First-principles data

Task: estimate the SevenNet-0 (machine-learned potential) result for LuRbTe2 (space group I4/mcm).
Answer: cell volume per atom 41.0 A^3/atom